Calculated properties

When YPt₃As (No. 107) is calculated with PBEsol, the bulk modulus is 173 GPa.
When ScFe₆Ge₄ (No. 166) is calculated with PET-OMat-S (machine-learned potential) (remark: not the ground state), the bulk modulus is 127 GPa.